BiSbI6 (space group P312), freestanding sheet, 3 layers / MACE-MPA-0+D3(BJ) (machine-learned potential) / cleavage energy: 0.20 J/m²
antimony trioxide(001) (space group Pccn), 8.1 Å film / GGA-PBEsol / mean nearest-neighbour distance: 2.005 Å / film thickness (nucleus to nucleus): 7.984 Å / minimum interatomic distance: 1.965 Å